Calculations on Cd4OF6 (P-43m, #215) with r²SCAN yield a formation energy of -2.12 eV atom⁻¹.